Simulation summary

Compound	Space group	Case	Method	Remark	Result
zinc-blende AlP	F-43m	Na on Al's site	DD-RSH-CAM	a further charge may be stable	upper limit of the stable charge-state range 1 e
the gas-phase ligand exchange B(CH2CH3)(CH3)2 + Zn(C2H5)2 → B(CH2CH3)2(CH3) + Zn(C2H5)(CH3)	-	-	r2SCAN-D4//ωB97X-D3(BJ)	not checked against measurements	ΔHr(T = 298 K) -11.2 kJ/mol
alpha-quartz SiO2	P3221	interstitial Ir, charge +3, atom: Ir with 6 O at 2.05 to 2.23 Å, part of the defect	r2SCAN meta-GGA	-	ground-state partial charge on iridium from Bader analysis 1.38 e
baddeleyite (ZrO₂)	-	Oᵢ–Nb_Zr pair, most favourable atomic arrangement for each defect charge	HSE06 hybrid DFT	not checked against measurements	P_min (q = -1, EF at VBM), lowest principal value of the elastic dipole tensor Pij (P > 0 for expansion) -8.5 eV; intermediate principal value of the elastic dipole tensor (positive = expansive) for charge state -1, Fermi level at the VBM -3.9 eV; P_max(q = -1, EF = E_VBM), largest eigenvalue of the elastic dipole tensor (positive = expansion) 2.0 eV
bare Al(111)	-	F atom (in F4W; bonded to W) of the adsorbed product of the step WF5* → WF4* + F* (earlier: WF6 dissociates at its bond to F), coverage 0.91 per nm²	r2SCAN ΔSCF on r2SCAN+rVV10 geometries	not checked against measurements; not fully relaxed in its magnetic state; may be in another magnetic state; the product may have lower forms	F 1s binding energy shift relative to F bonded to W in gas-phase WF₆ (work function of the adsorbate-free surface added) -5.08 eV; F 1s BE shift, initial-state part (adsorbate-free surface WF added, reference: F bonded to W in gas-phase WF₆) -1.62 eV; electronic relaxation part of the work-function-corrected fluorine 1s XPS shift vs. F attached to W in WF₆ vapour (Φ of the adsorbate-free surface added) -3.46 eV
bare (110) surface of InP	-	band of the rock of CH3 bonded to N (the lower in wavenumber of 2 such; 3 modes per cell) at the reacting site after the step SiMe3(NMe2) → SiMe3* + NMe2*, A_cell = 1.5 nm²	r2SCAN+rVV10	the product may have lower forms	lower end of the band's harmonic frequency range 1072 cm-1; ω_harm (highest mode of the band) 1139 cm-1
oxygen vacancy with incorporated hydrogen near the interface between amorphous Al₂O₃ and the amorphous SiO₂ beneath it	-	at a depth of 0.5 Å in amorphous SiO₂ from interface 1	r2SCAN meta-GGA	one site in one model; the passivant doesn't stay bonded at the defect; includes a wider rearrangement of the stack; an unsure charge correction; its depth differs with its charge; the same calculation in HSE06 missed its lab check	thermodynamic charge-state transition energy (+3/+1) measured from the valence band top of amorphous Al₂O₃ 1.04 eV
decomposition of SiH₂Cl₂* to SiH₂Cl* + Cl* on Ni/Si-terminated NiSi(111) preloaded with 1.9 (Cp)/nm²	-	lateral cell area: 1.54 nm²	harmonic transition-state theory on RPBE//rev-vdW-DF2	an adsorbed state may be short-lived; getting through the layer probably has a higher barrier; only an estimate, as no saddle converged; the reactant is unbound in this method, so this means little	log10 of the rate constant of the forward reaction in s⁻¹ at 200 °C 9.4; log10 of the rate constant of the forward reaction in s⁻¹ at 300 °C 9.7; log10 of the rate constant of the forward reaction in s⁻¹ at 400 °C 9.9
a-Si₂N₂O bearing 1.7 NH₂, 3.4 OH and 3.4 NH nm⁻², after adsorption of 5.1 HF nm⁻²	-	A = 1.18 nm² per surface cell	r2SCAN+rVV10	a rebuilt layer, which a real surface needn't reach; from a provisional projection; one patch of a glass that a learned potential made; the starting surface has a lower form	mean ICOHP of the intact back bonds to N, O before the modification (surface Si bonded to 1 F of the added atoms) -8.61 eV; mean ICOHP of the intact back bonds to N, O after the modification (surface Si bonded to 1 F of the added atoms) -8.98 eV
cubic Si	Fd-3m	interstitial Au at the 90° Shockley partial, Burgers vector 1/6⟨112⟩, line along ⟨110⟩, glide plane (111), core structure: glide set, with the double-period reconstruction, one defect per 15.4 Å of line	r2SCAN meta-GGA	not checked against measurements	ε(+1/0) − E_VBM in the bulk 0.68 eV; ε(0/-1) − E_VBM in the bulk 0.70 eV
F_O-doped MgZnO₂ (Pmc21) at 3.12% site fraction, 1.3×10²¹ F/cm³	-	ordered alloy, periodic array of neutral dopants, site beside 2 Mg and 2 Zn, at the undoped r2SCAN lattice, site symmetry m, no spin-orbit coupling	HSE06 on r2SCAN geometries	not checked against measurements; another form is close in energy, and other methods may prefer it	ΔEV on doping (host-core aligned) -0.047 eV; spectral weight retained by the valence band edge 90 %; fluorine character of the valence band edge 0.0 %; host-core-aligned shift of the conduction band minimum (CBM) with doping -0.258 eV; fraction of spectral weight preserved at the conduction band edge 99 %; F character of the CBM 1.1 %
bare NiAl(110)	-	ordered monolayer of the sulfonic acid C18H38O3S (R-SO3H → RSO3* + ½ H2, R = octadecyl)	r2SCAN+rVV10 on rev-vdW-DF2 geometries	this kind of calculation missed its lab check	preferred areal density based on per-molecule energy (3.46 versus 4.33) 3.46 molecules/nm²
TiO₂(001) (anatase, hydroxylated, terminal OH at 4.7 nm⁻²)	-	C atom (in C2H6Al; bonded to 3 H and Al; C-Al 1.97 Å) of the adsorbed product of the step O-H* + AlMe3 → O-AlMe2* + CH4, coverage = 0.78/nm2	PBEsol ΔSCF on r2SCAN+rVV10 geometries	not checked against measurements; the real surface's full reconstruction is left out; the product may have lower forms	C 1s CLS (reference: C bonded to 3 H and Al in TMAl gas) -1.09 eV
β-Si₃N₄(0001) with 6.0 NH₂/nm² and 6.0 NH/nm²	-	band of the Hf-N stretch of NH2 bonded to Hf (the lower in wavenumber of 2 such; one mode per cell) at the reacting site before the step N-HfCl(NH2)2* + NH3 → N-Hf(NH2)3* + HCl (earlier: HfCl4 binds at N-H and loses Cl as HCl, then NH3 replaces the grafted group's Cl with NH2, releasing HCl (twice)), A_cell = 1.5 nm²	GGA-PBEsol	not checked against measurements; less sure, as it couples to atoms that were held; rough, from few k-points	total in-plane IR intensity per cell (both components added) 290 km/mol
amorphous In-Ga mixed oxide with a molar In-to-Ga ratio of 1:5	-	Ga atom (bonded to 5 O; 4.00 Å from the defect) at interstitial H (charge -1; as H on metal; nearest metals Ga at 1.6 Å, Ga at 2.1 Å, In at 2.9 Å, Ga at 3.0 Å and Ga at 3.0 Å)	HSE06 on r2SCAN geometries	such values missed their lab check; a learned potential made the glass; usually not the lowest form at this charge	⁷¹Ga quadrupolar coupling constant C_Q -24.8 MHz
layered hexagonal (held flat) ZnS with Mg on 25% of the cation sites	-	stress-free, one quasi-random Zn36Mg12S48 cell	r2SCAN+rVV10	-	average volume per cation 39.56 Å3; c-to-a ratio 1.398
C_O defect near the interface between amorphous SiO₂ and the amorphous InGaZnO₄ beneath it	-	at a depth of 1.7 Å in amorphous InGaZnO₄ from interface 1	TASK	one site in one model; one charge is only metastable; the glass itself may hold the carrier; includes a wider rearrangement of the stack; an unsure charge correction; its depth differs with its charge; the same calculation in HSE06 missed its lab check	thermodynamic charge-state transition energy (+6/+5) measured from the valence band top of amorphous InGaZnO₄ 2.82 eV
monoclinic HfO2	P21/c	W on Hf's site next to a vacancy of O, charge +1, spin 1/2, on the O site with 4 Hf at a mean 2.20 Å, about C1 symmetry, nucleus: Hf with 7 O at 2.03 to 2.26 Å, 3.55 Å from the atom with the most spin	DD-PBE0 on HSE06 geometries	-	local spin population from Voronoi analysis 0.002 electrons
amorphous In-Ga-Zn-O (In:Ga:Zn = 5:1:6)	-	In atom (neighbours O at 2.05, 2.05 and 2.14 Å; nearest metal Zn at 3.34 Å; 1.96 Å from the defect) with the most spin in its sphere at an O vacancy with one H 2.7 Å away (charge 0; as H on metal; the missing O was bonded to 2 In and 2 Zn; the metals nearest to the vacant site are In at 2.0 Å, Zn at 2.0 Å, In at 2.2 Å, Zn at 2.7 Å and Ga at 3.6 Å)	HSE06 on r2SCAN geometries	not checked against measurements; a learned potential made the glass; this method's Ga and In couplings were 30 to 70% too small in two measured radicals; the isotropic part lacks core polarization; this form is never the stable one in HSE06	¹¹⁵In isotropic hyperfine coupling constant 4842 MHz; principal hyperfine parameter Aii of ¹¹⁵In (smallest in magnitude) 4720 MHz; ¹¹⁵In hyperfine coupling tensor principal component (intermediate in magnitude) 4723 MHz; A_max(¹¹⁵In) (hyperfine principal value of largest magnitude) 5084 MHz
cubic Al₃InAs₄	P-43m	Mg_Al, ordered phase of the alloy	r2SCAN with HSE06 band edges	may be too deep; only probably shallow; this method missed its lab check	transition level ε(0/-) measured from the VBM 0.12 eV; transition level ε(0/-) measured down from the CBM 2.03 eV
amorphous Ga-Zn mixed oxide with a molar Ga-to-Zn ratio of 2:1	-	O atom (bonded to 2 Ga and 1 Zn; 1.70 Å from the defect) at interstitial H (charge -1; as a hydroxyl; nearest metals Ga at 2.3 Å, Zn at 2.5 Å, Ga at 2.7 Å, Zn at 2.8 Å and Ga at 2.9 Å)	r2SCAN meta-GGA	such values missed their lab check; a learned potential made the glass; metals trap two of the electrons	¹⁷O quadrupole coupling C_Q (eQV_zz/h) 4.26 MHz; electric field gradient asymmetry parameter 0.47
isolated Pt adatom at the A step of stepped Ag(111) (square microfacet)	-	-	RPBE	the same calculation in r2SCAN+rVV10 missed its lab check on barriers; the adatom is metastable, as it's lower once it enters or rearranges the surface	diffusion barrier for hops on the terrace above the step 0.085 eV; diffusion barrier for hopping along the lower step edge 0.503 eV; downhill hopping barrier across the step, from the upper edge 0.818 eV; ΔEES for the hopping mechanism, ETS(descent) − ETS(terrace) 0.624 eV; descent saddle-point energy for the exchange mechanism, relative to the upper-edge adsorption site 0.092 eV; ΔEES for the exchange mechanism, ETS(descent) − ETS(terrace) -0.102 eV
the aqueous cleavage of the Ge-O bond of GeF3-OSi(OH)3 (a cluster model of a silicate of Ge) by H3PO4	-	3 further explicit waters, etchant at 1 mol/L, associative path	ωB97M-V/SMD//B3LYP-D4	this method missed its lab check	contribution of the gas-phase electronic energy to Δ‡G at T = 25 °C 33.9 kJ/mol; contribution of implicit solvation to the free energy of activation at 25 °C 11.6 kJ/mol; ΔZPE term of the free-energy barrier ΔG‡ at 25 °C 7.4 kJ/mol; thermal correction to ΔH‡ at 25 °C (ZPE not included) -2.5 kJ/mol; entropic component of the activation free energy (−TΔS, 25 °C) 4.1 kJ/mol
thorium interfacial diffusion at the coincidence-lattice interface of Ir(111) against Al-terminated Al₂O₃(0001) in its α phase	-	3:1 heterointerface supercell, azimuthal angle 30°, misfit strain of -1.1% and -1.1% accommodated in Al₂O₃	RPBE	the same calculation in r2SCAN missed its lab check; an idealized interface; the cell's two interfaces act on each other across the thin layer	E_segr vs the solute in its ground-state site in bulk Ir (<0 = bound) -3.06 eV
substitution step from [NbO(C₂O₄)(OH)(H₂O)₂] + C₂H₂O₄ to [NbO(C₂HO₄)(C₂O₄)(H₂O)₂] + H₂O in water	-	ligand, in any protonation state: oxalate	ωB97M-V/SMD//B3LYP-D4 with 12 explicit outer waters	not checked against measurements, and ωB97M-V/SMD's mean absolute error on binding constants is 2.5 log units	log K at 25 °C 0.1; ΔrG⦵(25 °C) -0.6 kJ/mol
zincite (ZnO)	-	Mg_Zn–Ag_Zn pair, charge +1, spin 1, about C1 symmetry, nucleus: Mg with 4 O at 1.93 to 1.96 Å, part of the defect, 3.35 Å from the atom with the most spin	PBEsol on HSE06 geometries	-	CQ(²⁵Mg) -2.63 MHz; local spin population from Voronoi analysis -0.001 electrons
otherwise H-covered AlN(0001)	-	reaction B(C2H5)3(g) + NH2* → NH(B(C2H5)2)* + C2H6(g) (exchange with a surface group; the two bonds swap partners) at a surface Al atom, H on three top atoms in four, a neighbouring Al bears H, 1.00 nm² cell	HSE06-D3(BJ)//r2SCAN+rVV10	its k-points omit Γ, so the gap may be too wide; the surface rearranged as it relaxed	E_LUMO of the reacted slab vs. vacuum (any gas-phase product removed) -2.90 eV
amorphous In-Ga-Zn oxide (In:Ga:Zn = 2:1:1)	-	O atom (neighbours Ga at 1.82 Å (which has 4 O), In at 2.25 Å (6 O), In at 2.31 Å (6 O), In at 2.39 Å (6 O); 2.19 Å from the defect) at an O vacancy (charge +2; the missing O was bonded to 2 In and 1 Ga; nearest metals In at 2.0 Å, In at 2.3 Å, Ga at 2.5 Å, In at 3.1 Å and In at 3.4 Å), 1 eV broadening, energy scale calibrated to ZnO's measured peak	LAK with a full core hole on r2SCAN geometries	not checked against measurements; a learned potential made the glass; includes a lasting rearrangement of the glass	absolute height of the 1st of 3 peaks in the oxygen K-edge absorption spectrum 1.14 Mb; O K-edge XAS intensity at the top of peak 2 of 3 (as a cross section) 0.82 Mb; O K-edge XANES peak cross-section (peak 3 of 3) 0.40 Mb
amorphous In-Zn oxide (In:Zn = 1:2)	-	Zn atom (with a share of the trapped electrons; neighbours O at 1.98, 2.01 and 2.04 Å; nearest metal In at 2.56 Å; 1.89 Å from the defect) at an O vacancy holding one H (charge -1; as H on metal; the missing O was bonded to 2 In and 2 Zn; nearest metals Zn at 1.9 Å, In at 1.9 Å, Zn at 2.4 Å, In at 2.6 Å and Zn at 3.0 Å)	r2SCAN meta-GGA	not checked against measurements; a learned potential made the glass; it may ionize in a larger cell; metals trap two of the electrons, and in HSE06 such forms are almost never as stable as charge +1; without the cell's charged background, about 0.2 eV higher per unit of positive charge; with the core hole its sign may differ	Zn 1s binding energy shift in the initial-state approximation, relative to the Zn mean in the pristine film 0.47 eV; initial-state chemical shift of the Zn 1s XPS binding energy from the same atom's defect-free value 0.36 eV
Si₀.₅Ge₀.₅(100)-(2×1) slab whose dimer atoms each carry one H	-	C atom (in C2H2; bonded to H and C, and to Si of the surface) of reacted C2H2 (inserted into a surface Ge-Si bond), coverage = 0.82/nm2	r2SCAN on r2SCAN+rVV10 geometries	one random arrangement of the alloy; other products may be lower	initial-state Bader charge of C (no core hole) -0.74 e
supported Fe_4 cluster on 1L PtSe₂ (1T polytype)	-	before reaction with the surface	r2SCAN+rVV10	this method missed its lab check; rests on an intact structure that is metastable against reacting with the surface; the flat form isn't level	energy change on going from the flat-lying to the heaped or upright form -0.27 eV
silicon dangling bond with back bonds to two silicon atoms and one oxygen atom near the interface of HfO₂/nitrided SiO₂ on (001) silicon	-	0.4 Å into the Si from interface 4, the lower (001) face of Si against SiO2, total charge 0, reaction: Si• + H2 → Si-H + H	HSE06 hybrid DFT	one path at one site in one model; this method missed its lab check	ΔE_rxn (separated reactants → separated products) 0.88 eV